Computed values

| Crystal | Space group | Functional | Calculated band gap [eV] |
|---|---|---|---|
| CsB2O3F | P3 | HSE06 hybrid DFT | 6.38 |
| CdZnV4O8 | I-4, tetragonal | r2SCAN+U | 1.29 |